| compound | space group | method | result |
|---|---|---|---|
| monoclinic GaAl2InAs2Sb2 | Cm, monoclinic | N12 | aggregate compressional wave velocity VP 4.480 km s⁻¹; speed of sound (shear waves, polycrystal) 2.537 km s⁻¹; elastic Debye temperature θD 281.0 K |
| monoclinic Al2Ga2InP3Sb2 | C2, monoclinic | PBEsol+D3(BJ) | calculated VBM–CBM gap 0.56 eV |